Computed values

MS-PBEl run on YNiAuZn (R3m) finished: computed band gap = 0.00 eV
r2SCAN run on Ag1 Li1 O6 Ta2 (R3, no. 146) (remark: doubtful: two programs disagree under PBEsol) finished: static dielectric constant = 53.3
r2SCAN run on RbSnInBr4Cl2 (C2) finished: electron effective mass = 0.98 m_e
PBEsol run on Ba1 Pb3 Se4 (Cmmm, no. 65) finished: computed smallest direct gap = 0.708 eV
vdW-DF-cx run on Al1 La1 Si1 (P6_3/mmc, no. 194) (remark: doubtful) finished: density of states within about 0.2 eV of the Fermi level = 0.256 states/eV per atom
PBEsol+D3(BJ) run on ordered Cd0.6Hg0.4Se (R3m, no. 160), +0.5% (10-10) biaxial strain finished: energy relative to the unstrained cell = 0.316 meV/atom, mean in-plane stress, positive in tension = 0.301 GPa
PET-OMat-S (machine-learned potential) run on Ca2 Li1 Rh3 (R-3m, no. 166) finished: lowest optical phonon at the zone centre (negative if imaginary) = 73.28 cm⁻¹
PBEsol run on Mg5Pt3 (Cmmm) finished: formation energy = -0.64 eV/atom
MS-PBEl run on Ni1 Si1 Sr1 (P4/nmm, no. 129) finished: density of states within about 0.2 eV of the Fermi level = 0.606 states/eV per atom
PBEsol run on Ba1 S3 Sr2 (P-3m1, no. 164) finished: lowest optical phonon at the zone centre (negative if imaginary) = 74.79 cm⁻¹, mean lattice thermal conductivity at 300 K = 5.023 W/(m K), lattice thermal conductivity across the c axis at 300 K = 5.034 W/(m K), lattice thermal conductivity along the c axis at 300 K = 5.001 W/(m K), mean lattice thermal conductivity at 300 K with a single isotope of each element = 5.053 W/(m K)
HSE06 run on ordered Si0.5Ge0.25Sn0.25 (Cm, no. 8) finished: density of states within about 0.2 eV of the Fermi level = 0.294 states/eV per atom, mean Fermi velocity = 9.592 10⁵ m/s
r2SCAN run on Fe1 Si2 (P4/mmm, no. 123), uniaxial strain ∥ [001]: -2% (remark: without LO-TO splitting) finished: highest zone-center phonon = 596 cm-1
TM run on Al1 Nb1 O4 (I4_1md, no. 109) finished: formation energy = -2.87 eV/atom
PET-OMAD-S (machine-learned potential) run on ordered Ga0.25Al0.75N (Pm, no. 6) (remark: without LO-TO splitting) finished: highest zone-center phonon = 717 cm-1
r²SCAN-L run on In1 Ni1 Pd1 (P4/nmm, no. 129), at the lattice parameters of PdNiGe finished: density of states within about 0.2 eV of the Fermi level = 0.523 states/eV per atom
WC run on ordered Sr0.5Ca0.5N2 (C2, no. 5) finished: volume = 13.7 Å³/atom
HSE06 run on Cs2Na2Mg4As3P (I4mm) finished: computed band gap = 1.47 eV
HSE06 run on Ge4 Pb1 S2 Sn1 Te4 (Cm, no. 8), -1.5% (001) biaxial strain (remark: without LO-TO splitting) finished: highest zone-center phonon = 222 cm-1
r2SCAN run on B4 Y1 Zr1 (P6/mmm, no. 191), 1:1 superlattice finished: formation energy = -0.86 eV/atom
GFN1-xTB (tight binding) run on Mo1 S4 Zr1 (Pm, no. 6), +1.5% (001) biaxial strain (remark: doubtful: it relaxed to a cell whose proportions differ from the given one's by over 8%) finished: lowest optical phonon at the zone centre (negative if imaginary) = 99.89 cm⁻¹
r²SCAN+SOC run on Cd2 Mg1 Pb1 S1 Se3 (Pm, no. 6) finished: hole mass (harmonic mean over directions) = 0.545 m_e
HSE06+BSE run on Al1 O3 Sb1 (R3m, no. 160) finished: refractive index at 589 nm with excitons = 2.392
r²SCAN+D4 run on KInO2 (P63/mmc), +1% biaxial strain in the (11-20) plane finished: volume = 14.6 Å³/atom
PET-OMAD-S (machine-learned potential) run on Cu4 Ni1 (I4/m, no. 87), under biaxial strain of +2.4% in the (001) plane, other dimensions fixed finished: lowest optical phonon at the zone centre (negative if imaginary) = 149.5 cm⁻¹